DFT results

Experiment gives Mn3GaC (Pm-3m) an ordered moment of 1.8 μB (cubic perovskite type, for Mn, 4.2 K, antiferromagnetic state, neutron diffraction).
Q: What does DFT-LDA give for antiperovskite Mn3GaC?
A: The density of states within about 0.4 eV of the Fermi level is 0.959 states/eV per atom, the spin polarisation near the Fermi level is -10.77 % and the largest spin moment on one atom is 1.189 μB.

Q: What does DFT (PBE) give for NiAs-type nickel monosulfide?
A: The density of states within about 0.4 eV of the Fermi level is 0.753 states/eV per atom.

Task: estimate the DFT (PBEsol) result for niobium(IV) carbide [No. 187].
Answer: density of states within about 0.4 eV of the Fermi level 0.758 states/eV per atom

Task: estimate the DFT (PBE) result for CoNiCu2 [No. 10] (SL with (m, n) = (1, 1)).
Answer: density of states within about 0.4 eV of the Fermi level 0.856 states/eV per atom, spin polarisation near the Fermi level -57.42 % and largest spin moment on one atom 1.701 μB